Q: What does HISS give for the (1 0 0) surface plane of barium trisulfide (Aea2, no. 41) (3.4 Å film) (remark: doubtful: it includes the strain energy of another functional's geometry)?
A: The surface energy σ is 0.30 J/m2.

Task: estimate the r2SCAN result for the (10-10) surface plane of BiY4Mg3 (R-3m, no. 166) (7.7 Å film).
Answer: surface energy σ 1.03 J/m2

Task: estimate the LDA result for the (100) surface of MgZn5O6 (C2/m) (12.8 Å film) (remark: doubtful: it includes the strain energy of another functional's geometry).
Answer: surface energy σ 1.00 J/m2

Task: estimate the PBEsol result for the (101) surface of Nb2Cu (I4/mcm) (13.3 Å film).
Answer: surface energy σ 2.55 J/m2